Relaxed structures from a DFT study of a Si dangling bond (backed by three C) near the interface of SiO2 on the polar faces of 4H-SiC

They can include metastable forms and reference structures, such as a clean host or a free molecule. Learned potentials proposed many of the starting structures, and made any amorphous part.

A reaction's end (C91FH9O64Si120), relaxed in r2SCAN:
285
Lattice="11.0972 0 0 -0.4268 11.089 0 -0.8096 0.6209 25.9901" pbc="T T T"
C 4.064 4.648 0.508
C 4.933 1.648 0.641
C 3.171 7.639 0.623
C 7.961 1.056 0.731
C 0.972 5.316 0.722
C 6.159 6.878 0.696
C 8.277 9.041 0.697
C 10.851 0.126 0.758
C 1.887 2.397 0.754
C 10.014 3.066 0.779
C 7.034 3.905 0.773
C 9.184 6.081 0.81
C 0.184 8.303 0.796
C 5.303 9.83 0.778
C 2.318 10.575 0.752
Si 3.627 2.911 1.231
Si 2.755 5.867 1.167
Si 6.596 2.189 1.343
Si 5.74 5.145 1.293
Si 7.854 7.336 1.348
Si 4.878 8.099 1.329
Si 1.896 8.833 1.337
Si 7.033 10.335 1.265
Si 1.46 0.676 1.374
Si 0.606 3.593 1.378
Si 8.738 4.332 1.386
Si -0.225 6.6 1.43
Si 9.984 9.514 1.372
Si 4.034 11.057 1.357
Si 9.633 1.379 1.489
C 2.751 5.858 3.121
C 6.594 2.166 3.23
C 3.62 2.913 3.159
C 5.729 5.127 3.192
C 7.876 7.334 3.23
C 4.878 8.087 3.212
C 1.905 8.82 3.226
C 7.034 10.327 3.186
C 4.035 11.051 3.236
C 1.469 0.683 3.254
C 9.602 1.403 3.324
C 0.619 3.624 3.256
C 8.736 4.371 3.258
C -0.221 6.587 3.283
C 10 9.536 3.253
Si 5.31 3.401 3.839
Si 2.341 4.141 3.817
Si 4.449 6.356 3.82
Si 1.497 7.087 3.847
Si 6.592 8.586 3.832
Si 6.171 0.444 3.856
Si 3.185 1.193 3.853
Si 0.21 1.911 3.916
Si 8.299 2.647 3.886
Si 10.446 4.859 3.887
Si 7.439 5.609 3.852
Si 9.582 7.819 3.884
Si 3.607 9.322 3.861
Si 0.619 10.041 3.876
Si 8.726 10.766 3.893
C 6.17 0.433 5.749
C 5.313 3.396 5.74
C 2.343 4.141 5.73
C 7.442 5.612 5.743
C 4.453 6.359 5.725
C 1.493 7.09 5.744
C 6.59 8.581 5.732
C 3.184 1.189 5.756
C 0.201 1.914 5.79
C 8.297 2.647 5.767
C 10.443 4.866 5.766
C 9.585 7.823 5.767
C 3.607 9.32 5.755
C 0.622 10.046 5.771
C 8.724 10.771 5.775
Si 1.481 0.685 6.402
Si 9.579 1.412 6.385
Si 6.586 2.154 6.376
Si 3.612 2.91 6.385
Si 0.64 3.645 6.38
Si 8.728 4.377 6.372
Si 5.729 5.127 6.36
Si 2.762 5.86 6.38
Si -0.216 6.595 6.371
Si 7.865 7.344 6.362
Si 4.884 8.083 6.369
Si 1.907 8.815 6.388
Si 10.011 9.548 6.397
Si 7.015 10.294 6.393
Si 4.037 11.043 6.388
C 8.731 4.376 8.249
C 5.725 5.13 8.244
C -0.213 6.601 8.247
C 7.862 7.351 8.237
C 1.479 0.69 8.291
C 9.578 1.41 8.258
C 6.581 2.145 8.259
C 3.613 2.905 8.286
C 0.644 3.647 8.259
C 2.758 5.861 8.279
C 4.886 8.082 8.264
C 1.907 8.816 8.279
C 10.011 9.554 8.282
C 7.014 10.298 8.286
C 4.035 11.04 8.284
Si 6.991 3.877 8.839
Si 9.162 6.133 8.829
Si 7.875 0.936 8.916
Si 4.882 1.671 8.94
Si 1.909 2.421 8.928
Si 10.039 3.125 8.854
Si 4.031 4.629 8.922
Si 1.052 5.366 8.914
Si 6.163 6.85 8.889
Si 3.188 7.584 8.918
Si 0.198 8.32 8.905
Si 8.297 9.065 8.906
Si 5.308 9.802 8.923
Si 2.332 10.544 8.916
Si -0.664 11.285 8.911
C 10.051 3.115 10.716
C 6.981 3.868 10.69
C 9.159 6.139 10.678
C 7.879 0.94 10.826
C 1.906 2.431 10.835
C 4.031 4.633 10.833
C 1.049 5.363 10.826
C 6.164 6.848 10.785
C 3.192 7.587 10.824
C 0.194 8.315 10.796
C 8.296 9.064 10.802
C 5.308 9.802 10.829
C 2.327 10.548 10.803
C -0.667 11.293 10.804
C 4.878 1.671 10.869
Si 8.73 4.374 11.107
Si 1.472 0.697 11.419
Si 5.767 5.113 11.395
Si -0.261 6.58 11.404
Si 7.877 7.318 11.394
Si 1.901 8.825 11.42
Si 10.014 9.562 11.407
Si 7.02 10.298 11.445
Si 9.587 1.445 11.459
Si 6.605 2.18 11.45
Si 3.598 2.923 11.508
Si 0.603 3.643 11.467
Si 2.756 5.869 11.472
Si 4.9 8.076 11.469
Si 4.021 11.018 11.485
C 8.735 4.357 12.83
C 1.477 0.7 13.276
C 5.808 5.098 13.274
C -0.292 6.551 13.308
C 7.891 7.289 13.291
C 1.887 8.824 13.287
C 10.017 9.577 13.281
C 7.02 10.297 13.334
C 9.585 1.472 13.44
C 6.62 2.188 13.378
C 0.563 3.649 13.425
C 2.761 5.896 13.394
C 4.918 8.066 13.41
C 4.021 11 13.408
C 3.581 2.946 13.471
Si 7.628 5.453 13.804
Si 8.349 2.895 13.885
Si 10.187 4.808 13.865
Si 4.546 6.312 13.943
Si 1.395 7.129 13.904
Si 9.585 7.835 13.854
Si 0.623 10.064 13.903
Si 8.728 10.798 13.939
Si 6.168 0.445 13.971
Si 3.165 1.17 13.971
Si 0.227 1.897 14.008
Si 5.353 3.424 13.959
Si 6.652 8.545 13.969
Si 3.563 9.23 14.041
Si 2.242 4.222 14.07
C 8.7 4.412 15.15
O 1.139 7.471 15.471
O 9.479 7.96 15.485
O 0.667 10.263 15.544
O 6.063 0.448 15.59
O 2.969 1.061 15.605
O 5.563 3.613 15.587
O 4.783 6.138 15.573
O 6.955 8.599 15.611
O 8.72 10.548 15.577
O 0.439 1.701 15.673
O 2.007 4.5 15.691
O 3.383 8.945 15.658
H 0.496 6.97 15.996
Si 8.454 9.04 16.136
Si 1.543 0.583 16.235
H 8.679 4.44 16.235
Si 5.196 4.88 16.525
F -0.355 5.867 16.948
H 10.422 1.794 17.109
Si 3.071 8.218 17.101
Si 6.236 0.76 17.15
Si 2.442 5.075 17.156
O 7.466 1.797 17.308
O 2.6 6.67 17.276
O 3.914 4.439 17.404
H 10.084 6.204 17.556
O 6.275 5.279 17.662
O 8.77 8.964 17.7
O 1.675 0.434 17.836
O 4.907 1.468 17.767
O 4.537 8.241 17.793
O 6.118 10.427 17.883
O 10.034 1.564 17.966
O 2.051 9.083 18.03
Si 8.611 2.16 18.386
O 1.558 4.503 18.383
O 8.704 3.788 18.531
Si 5.593 9.084 18.637
O 8.984 6.481 18.685
Si 8.394 8.01 18.939
Si 1.498 10.316 18.92
O 6.79 8.055 19.025
Si 4.596 2.207 19.181
Si 5.876 5.045 19.255
O 3.033 2.558 19.378
O 5.527 3.482 19.454
Si 8.694 5.069 19.511
O 0.083 10.03 19.649
Si 1.915 3.659 19.72
H 4.809 5.928 19.715
O 8.161 1.458 19.774
O 4.922 9.547 20.019
O 7.224 5.294 20.134
O 2.551 10.64 20.135
O 5.03 1.139 20.305
O 0.543 2.972 20.253
O 9.072 8.582 20.27
O 9.805 4.865 20.653
Si 4.089 10.749 20.678
Si -0.988 9.704 20.811
O 2.447 4.628 20.937
Si 8.662 1.166 21.277
Si -0.515 3.597 21.322
O 9.252 10.988 21.297
O 9.505 2.48 21.737
O 1.052 6.699 21.76
O -0.219 9.038 22.07
O 7.346 0.923 22.208
Si 1.646 5.252 22.206
O 4.509 10.663 22.243
O 0.393 4.233 22.526
Si 0.199 7.649 22.759
Si 5.616 11.528 23.071
O 9.963 6.815 23.2
O 2.516 5.53 23.541
O 5.219 1.587 23.824
O 1.143 7.932 24.048
O 8.831 4.478 24.095
O 4.11 3.717 24.222
O 9.768 2.051 24.317
O 5.08 6.006 24.311
O 3.937 8.198 24.266
O 6.678 8.263 24.274
O 2.386 10.131 24.331
O 8.708 10.394 24.328
O 6.159 10.67 24.316
O -0.001 11.255 24.327
O 2.622 1.6 24.361
Si 9.589 5.894 24.47
Si 3.681 5.191 24.618
Si 4.076 2.22 24.747
Si 5.322 7.529 24.819
Si 2.443 8.577 24.765
Si 7.317 9.686 24.836
Si 1.499 11.335 24.9
Si 9.633 11.643 24.885
Si 8.798 3.14 25.043
O 7.445 2.158 25.321
O -0.095 5.682 25.282
O 8.546 6.781 25.35
H 0.996 3.029 25.648
H 6.255 4.514 25.669
H -0.646 8.878 25.691
H 4.46 10.461 25.676

A reaction's end (C91FH9O64Si120), relaxed in r2SCAN:
285
Lattice="11.0972 0 0 -0.4268 11.089 0 -0.8096 0.6209 25.9901" pbc="T T T"
C 4.062 4.634 0.504
C 4.931 1.634 0.637
C 3.169 7.625 0.619
C 7.959 1.042 0.726
C 1.885 2.382 0.75
C 0.97 5.302 0.719
C 6.157 6.864 0.693
C 8.275 9.027 0.694
C 2.316 10.56 0.748
C 10.849 0.111 0.755
C 10.011 3.052 0.777
C 7.031 3.89 0.769
C 9.182 6.067 0.805
C 0.181 8.289 0.793
C 5.301 9.816 0.774
Si 3.625 2.897 1.226
Si 2.753 5.853 1.163
Si 6.594 2.175 1.339
Si 5.738 5.13 1.289
Si 7.852 7.322 1.344
Si 4.876 8.085 1.324
Si 1.894 8.818 1.333
Si 7.031 10.322 1.26
Si 1.458 0.661 1.369
Si 0.604 3.579 1.373
Si 8.736 4.318 1.381
Si -0.227 6.585 1.426
Si 9.982 9.499 1.369
Si 4.032 11.043 1.352
Si 9.631 1.365 1.485
C 2.748 5.843 3.118
C 6.592 2.151 3.226
C 3.617 2.898 3.155
C 5.726 5.112 3.188
C 7.873 7.319 3.226
C 4.875 8.072 3.208
C 1.902 8.805 3.222
C 7.031 10.312 3.182
C 4.032 11.036 3.232
C 1.466 0.668 3.251
C 9.599 1.388 3.32
C 0.616 3.609 3.253
C 8.733 4.357 3.254
C -0.224 6.572 3.28
C 9.997 9.521 3.25
Si 3.182 1.178 3.848
Si 5.307 3.387 3.834
Si 2.338 4.125 3.813
Si 7.436 5.594 3.847
Si 4.446 6.341 3.816
Si 1.494 7.072 3.842
Si 6.589 8.571 3.828
Si 6.168 0.429 3.852
Si 0.207 1.896 3.911
Si 8.296 2.633 3.881
Si 10.442 4.844 3.883
Si 9.579 7.804 3.88
Si 3.604 9.307 3.856
Si 0.616 10.026 3.871
Si 8.723 10.751 3.889
C 6.167 0.418 5.745
C 5.309 3.381 5.736
C 2.339 4.126 5.726
C 7.438 5.596 5.74
C 4.45 6.343 5.721
C 1.489 7.074 5.739
C 6.587 8.566 5.728
C 3.18 1.173 5.752
C 0.197 1.898 5.786
C 8.293 2.632 5.762
C 10.439 4.85 5.762
C 9.581 7.808 5.763
C 3.604 9.304 5.751
C 0.618 10.03 5.766
C 8.72 10.756 5.771
Si 1.477 0.67 6.396
Si 9.575 1.396 6.381
Si 6.582 2.138 6.372
Si 3.608 2.893 6.38
Si 0.635 3.629 6.375
Si 8.724 4.361 6.368
Si 5.725 5.111 6.356
Si 2.758 5.845 6.375
Si -0.22 6.579 6.366
Si 7.861 7.328 6.357
Si 4.881 8.068 6.364
Si 1.903 8.799 6.382
Si 10.006 9.533 6.393
Si 7.011 10.278 6.389
Si 4.034 11.027 6.382
C 8.726 4.359 8.246
C 5.721 5.114 8.24
C -0.218 6.584 8.243
C 7.857 7.335 8.234
C 1.474 0.674 8.286
C 9.572 1.394 8.254
C 6.577 2.129 8.255
C 3.608 2.888 8.281
C 0.639 3.631 8.254
C 2.753 5.844 8.274
C 4.882 8.066 8.26
C 1.902 8.8 8.274
C 10.006 9.538 8.278
C 7.01 10.282 8.282
C 4.031 11.023 8.279
Si 6.987 3.861 8.837
Si 9.156 6.116 8.825
Si 7.869 0.92 8.914
Si 4.878 1.654 8.934
Si 1.903 2.405 8.922
Si 10.034 3.109 8.851
Si 4.027 4.612 8.915
Si 1.047 5.348 8.908
Si 6.159 6.833 8.886
Si 3.185 7.568 8.911
Si 0.192 8.304 8.898
Si 8.292 9.048 8.902
Si 5.304 9.786 8.919
Si 2.328 10.528 8.909
Si -0.669 11.268 8.907
C 10.045 3.098 10.713
C 6.977 3.851 10.689
C 9.153 6.122 10.674
C 7.872 0.925 10.826
C 1.898 2.415 10.829
C 4.028 4.614 10.824
C 1.043 5.346 10.82
C 6.159 6.831 10.784
C 3.188 7.571 10.817
C 0.188 8.298 10.789
C 8.29 9.047 10.799
C 5.304 9.785 10.825
C 2.323 10.533 10.797
C -0.674 11.276 10.8
C 4.874 1.652 10.86
Si 8.726 4.357 11.109
Si 1.465 0.681 11.411
Si 5.761 5.095 11.393
Si -0.269 6.561 11.395
Si 7.873 7.301 11.393
Si 1.895 8.81 11.405
Si 10.008 9.544 11.401
Si 7.014 10.282 11.444
Si 9.581 1.428 11.457
Si 6.597 2.166 11.451
Si 3.595 2.901 11.496
Si 0.595 3.626 11.468
Si 2.754 5.85 11.456
Si 4.896 8.061 11.466
Si 4.018 11.002 11.48
C 8.738 4.343 12.831
C 1.47 0.681 13.268
C 5.799 5.081 13.273
C -0.294 6.534 13.302
C 7.89 7.27 13.292
C 1.879 8.807 13.275
C 10.011 9.558 13.276
C 7.015 10.281 13.335
C 9.576 1.454 13.438
C 6.607 2.176 13.383
C 3.577 2.92 13.444
C 0.557 3.632 13.431
C 2.761 5.874 13.378
C 4.914 8.053 13.41
C 4.015 10.981 13.406
Si 7.617 5.431 13.801
Si 1.404 7.098 13.833
Si 8.336 2.88 13.88
Si 10.18 4.792 13.892
Si 4.544 6.3 13.942
Si 9.584 7.815 13.853
Si 0.616 10.05 13.891
Si 8.723 10.78 13.938
Si 6.163 0.43 13.974
Si 3.159 1.152 13.961
Si 0.219 1.878 14.003
Si 5.333 3.411 13.967
Si 6.653 8.528 13.971
Si 3.556 9.214 14.04
Si 2.253 4.187 14.053
C 8.662 4.39 15.146
F 1.146 7.356 15.384
O 9.511 7.934 15.493
O 0.677 10.224 15.535
O 6.068 0.435 15.595
O 2.961 1.04 15.594
O 5.473 3.612 15.6
O 4.774 6.149 15.569
O 6.974 8.573 15.609
O 8.731 10.521 15.574
O 0.426 1.661 15.666
O 2.126 4.414 15.668
O 3.341 8.925 15.653
Si 8.47 9.014 16.142
Si 1.54 0.553 16.228
H 8.606 4.419 16.23
Si 5.136 4.89 16.545
O -0.042 5.552 16.618
H -0.41 6.446 16.622
H 10.392 1.716 17.074
Si 2.347 5.108 17.133
Si 3.096 8.224 17.121
Si 6.232 0.757 17.156
H -0.571 5.048 17.245
O 2.53 6.712 17.212
O 7.451 1.809 17.319
O 3.857 4.543 17.462
O 6.259 5.255 17.654
O 8.771 8.951 17.705
O 4.891 1.453 17.759
O 4.572 8.216 17.773
O 1.239 11.508 17.828
O 6.117 10.427 17.893
O 10.021 1.534 17.95
O 2.099 9.101 18.057
Si 8.617 2.168 18.381
O 1.524 4.493 18.394
O 8.769 3.798 18.5
Si 5.601 9.077 18.643
O 8.969 6.479 18.715
Si 8.403 7.99 18.949
Si 1.5 10.323 18.934
O 6.795 8.062 19.048
Si 4.579 2.192 19.174
Si 5.869 5.028 19.25
O 3.015 2.536 19.37
O 5.498 3.47 19.443
Si 8.701 5.075 19.506
O 0.083 10.022 19.646
Si 1.908 3.647 19.721
H 4.83 5.93 19.733
O 8.169 1.491 19.781
O 4.88 9.531 20.002
O 7.223 5.225 20.131
O 2.532 10.66 20.161
O 5.03 1.128 20.296
O 0.54 2.958 20.264
O 9.066 8.592 20.277
O 9.804 4.854 20.658
Si 4.08 10.745 20.679
Si -0.989 9.704 20.812
O 2.447 4.617 20.936
Si 8.667 1.172 21.281
Si -0.516 3.593 21.33
O 9.26 10.997 21.294
O 9.508 2.478 21.76
O 1.054 6.695 21.756
O -0.218 9.036 22.072
O 7.349 0.917 22.205
Si 1.648 5.247 22.203
O 4.516 10.652 22.238
O 0.396 4.231 22.532
Si 0.197 7.643 22.753
Si 5.62 11.519 23.068
O 9.962 6.807 23.196
O 2.52 5.527 23.536
O 5.218 1.575 23.821
O 1.139 7.922 24.046
O 8.831 4.466 24.093
O 4.104 3.704 24.217
O 9.77 2.038 24.32
O 5.082 5.991 24.309
O 3.936 8.183 24.263
O 6.676 8.251 24.271
O 2.388 10.118 24.328
O 8.708 10.38 24.325
O 6.16 10.661 24.313
O -0.001 11.239 24.325
O 2.62 1.585 24.358
Si 9.589 5.884 24.464
Si 3.681 5.18 24.613
Si 4.073 2.207 24.742
Si 5.321 7.516 24.815
Si 2.442 8.562 24.761
Si 7.316 9.673 24.832
Si 1.498 11.321 24.896
Si 9.633 11.629 24.882
Si 8.797 3.128 25.04
O 7.444 2.146 25.317
O -0.096 5.669 25.278
O 8.546 6.769 25.346
H 0.993 3.015 25.644
H 6.253 4.5 25.665
H -0.648 8.863 25.688
H 4.458 10.447 25.671

A reaction's end (C91FH9O64Si120), relaxed in r2SCAN:
285
Lattice="11.0972 0 0 -0.4268 11.089 0 -0.8096 0.6209 25.9901" pbc="T T T"
C 4.063 4.632 0.506
C 4.932 1.631 0.641
C 3.17 7.625 0.62
C 7.959 1.041 0.727
C 0.97 5.301 0.717
C 6.156 6.863 0.693
C 8.275 9.027 0.693
C 2.316 10.56 0.748
C 10.849 0.112 0.752
C 1.885 2.382 0.75
C 10.012 3.051 0.775
C 7.032 3.889 0.77
C 9.182 6.066 0.806
C 0.182 8.289 0.793
C 5.301 9.815 0.774
Si 3.625 2.895 1.228
Si 2.753 5.852 1.161
Si 6.594 2.174 1.34
Si 5.738 5.13 1.29
Si 7.852 7.321 1.343
Si 4.875 8.085 1.325
Si 1.894 8.818 1.333
Si 7.031 10.321 1.259
Si 1.458 0.661 1.369
Si 0.604 3.579 1.373
Si 8.736 4.317 1.381
Si -0.227 6.585 1.425
Si 9.982 9.499 1.366
Si 4.032 11.041 1.354
Si 9.632 1.365 1.484
C 2.748 5.843 3.118
C 6.592 2.151 3.228
C 3.617 2.897 3.156
C 5.726 5.111 3.19
C 7.873 7.319 3.226
C 4.875 8.072 3.209
C 1.902 8.805 3.223
C 9.997 9.521 3.249
C 7.031 10.312 3.182
C 4.031 11.035 3.233
C 1.466 0.668 3.251
C 9.599 1.388 3.32
C 0.616 3.609 3.253
C 8.733 4.356 3.254
C -0.224 6.572 3.279
Si 3.182 1.178 3.849
Si 5.307 3.386 3.836
Si 2.338 4.125 3.813
Si 7.436 5.594 3.847
Si 4.445 6.341 3.816
Si 1.494 7.072 3.842
Si 6.588 8.571 3.828
Si 6.168 0.429 3.852
Si 0.207 1.896 3.911
Si 8.296 2.632 3.881
Si 10.443 4.844 3.883
Si 9.579 7.804 3.879
Si 3.603 9.307 3.857
Si 0.616 10.027 3.871
Si 8.723 10.751 3.888
C 6.166 0.418 5.746
C 5.309 3.381 5.737
C 2.339 4.126 5.727
C 7.438 5.596 5.74
C 4.449 6.344 5.722
C 1.489 7.074 5.74
C 6.585 8.566 5.728
C 3.18 1.174 5.754
C 0.197 1.898 5.787
C 8.293 2.632 5.762
C 10.439 4.85 5.762
C 9.581 7.808 5.762
C 3.603 9.305 5.752
C 0.618 10.031 5.767
C 8.72 10.756 5.77
Si 1.478 0.67 6.397
Si 9.575 1.397 6.38
Si 6.581 2.138 6.372
Si 3.608 2.895 6.382
Si 0.635 3.63 6.376
Si 8.723 4.361 6.366
Si 5.724 5.112 6.356
Si 2.758 5.845 6.376
Si -0.22 6.579 6.365
Si 7.86 7.329 6.356
Si 4.88 8.068 6.365
Si 1.904 8.799 6.383
Si 10.006 9.533 6.391
Si 7.011 10.279 6.388
Si 4.033 11.027 6.384
C 8.725 4.359 8.244
C 5.719 5.114 8.241
C -0.218 6.585 8.242
C 7.856 7.336 8.232
C 1.475 0.674 8.288
C 9.572 1.395 8.253
C 6.576 2.13 8.256
C 3.608 2.89 8.284
C 0.639 3.632 8.256
C 2.753 5.846 8.276
C 4.88 8.067 8.262
C 1.903 8.8 8.275
C 10.006 9.54 8.276
C 7.009 10.283 8.281
C 4.03 11.024 8.283
Si 10.034 3.11 8.85
Si 6.986 3.861 8.835
Si 9.155 6.117 8.821
Si 7.869 0.92 8.912
Si 4.877 1.656 8.937
Si 1.904 2.405 8.924
Si 4.025 4.614 8.921
Si 1.048 5.35 8.909
Si 6.157 6.834 8.884
Si 3.182 7.569 8.916
Si 0.192 8.306 8.896
Si 8.291 9.05 8.898
Si 5.303 9.787 8.92
Si 2.326 10.526 8.914
Si -0.669 11.271 8.905
C 10.045 3.1 10.713
C 6.976 3.852 10.687
C 9.15 6.122 10.669
C 7.873 0.925 10.823
C 1.901 2.416 10.832
C 4.025 4.619 10.835
C 1.044 5.348 10.821
C 6.157 6.832 10.781
C 3.185 7.572 10.825
C 0.186 8.302 10.785
C 8.289 9.049 10.794
C 5.303 9.786 10.826
C 2.321 10.529 10.804
C -0.673 11.28 10.797
C 4.873 1.655 10.867
Si 8.723 4.358 11.104
Si 1.466 0.681 11.412
Si 6.601 2.165 11.449
Si 5.762 5.097 11.393
Si -0.27 6.567 11.385
Si 7.871 7.303 11.383
Si 1.889 8.804 11.421
Si 10.007 9.55 11.393
Si 7.013 10.283 11.442
Si 9.581 1.43 11.454
Si 3.594 2.907 11.507
Si 0.598 3.628 11.464
Si 2.749 5.855 11.475
Si 4.895 8.06 11.467
Si 4.016 11.002 11.482
C 8.729 4.343 12.829
C 1.471 0.685 13.27
C 5.804 5.082 13.272
C -0.306 6.542 13.277
C 7.883 7.275 13.281
C 1.867 8.797 13.297
C 10.008 9.566 13.264
C 7.014 10.282 13.334
C 9.579 1.458 13.437
C 6.617 2.174 13.378
C 0.559 3.635 13.424
C 2.752 5.882 13.404
C 4.914 8.05 13.411
C 4.014 10.981 13.404
C 3.577 2.928 13.472
Si 7.624 5.441 13.803
Si 9.573 7.823 13.82
Si 8.348 2.884 13.888
Si 10.185 4.802 13.854
Si 4.544 6.296 13.946
Si 1.371 7.093 13.913
Si 0.613 10.054 13.889
Si 8.722 10.783 13.935
Si 6.162 0.43 13.972
Si 3.159 1.15 13.969
Si 0.221 1.881 14.003
Si 5.351 3.408 13.96
Si 6.652 8.53 13.968
Si 3.552 9.211 14.033
Si 2.24 4.202 14.072
C 8.711 4.418 15.154
O 1.084 7.198 15.517
O 9.535 7.946 15.468
O 0.658 10.223 15.536
O 6.056 0.44 15.591
O 2.957 1.028 15.6
O 5.568 3.594 15.587
O 4.798 6.115 15.571
O 6.991 8.562 15.601
O 3.355 8.917 15.64
O 8.734 10.52 15.569
O 0.43 1.669 15.664
O 2.014 4.47 15.696
H 0.202 7.486 15.802
Si 8.482 9.013 16.14
Si 1.531 0.55 16.232
H 8.69 4.46 16.241
Si 5.209 4.859 16.53
Si 6.242 0.773 17.149
H 10.394 1.746 17.091
Si 2.475 5.11 17.122
Si 3.136 8.243 17.119
O 7.452 1.831 17.295
O 2.695 6.691 17.273
O 3.911 4.419 17.393
O 6.273 5.259 17.672
O 8.788 8.939 17.696
O 4.897 1.451 17.769
O 4.617 8.281 17.751
O 1.229 11.508 17.83
O 6.17 10.458 17.888
O 10.011 1.525 17.952
O 2.13 9.126 18.027
Si 8.604 2.152 18.384
O 1.534 4.642 18.38
O 8.726 3.769 18.544
Si 5.635 9.123 18.643
O 8.889 6.451 18.678
H 0.759 6.302 18.882
Si 8.413 7.977 18.941
Si 1.492 10.31 18.927
F 0.409 7.155 19.026
O 6.807 8.098 19.065
Si 4.548 2.215 19.16
O 2.976 2.591 19.278
Si 5.868 5.036 19.268
O 5.469 3.486 19.45
Si 8.676 5.072 19.504
O 0.072 10.033 19.633
Si 1.888 3.695 19.685
H 4.813 5.945 19.709
O 8.146 1.431 19.762
O 4.895 9.594 19.984
O 0.509 3.015 20.188
O 7.205 5.221 20.165
O 2.513 10.645 20.164
O 4.942 1.179 20.327
O 9.08 8.563 20.273
O 9.785 4.878 20.66
Si 4.056 10.766 20.681
Si -0.984 9.682 20.801
O 2.439 4.622 20.921
Si 8.662 1.143 21.262
Si -0.537 3.602 21.298
O 9.254 10.969 21.293
O 9.508 2.462 21.71
O 1.063 6.675 21.781
O -0.202 9.028 22.064
O 7.347 0.909 22.199
Si 1.643 5.225 22.209
O 4.509 10.655 22.235
O 0.393 4.199 22.508
Si 0.2 7.638 22.754
Si 5.62 11.513 23.064
O 9.962 6.807 23.198
O 2.515 5.487 23.545
O 5.222 1.565 23.827
O 8.829 4.465 24.091
O 1.139 7.919 24.051
O 4.132 3.7 24.228
O 9.762 2.035 24.308
O 5.077 5.992 24.308
O 3.935 8.185 24.263
O 6.677 8.245 24.273
O 2.387 10.119 24.328
O 8.71 10.376 24.326
O 6.161 10.652 24.308
O 0 11.245 24.323
O 2.623 1.589 24.36
Si 9.587 5.883 24.463
Si 3.686 5.17 24.619
Si 4.08 2.202 24.746
Si 5.319 7.516 24.815
Si 2.441 8.563 24.761
Si 7.318 9.669 24.83
Si 1.499 11.323 24.895
Si 9.632 11.629 24.877
Si 8.795 3.126 25.036
O 7.443 2.145 25.318
O -0.097 5.665 25.278
O 8.546 6.768 25.347
H 0.995 3.015 25.645
H 6.253 4.498 25.666
H -0.647 8.863 25.687
H 4.458 10.446 25.672
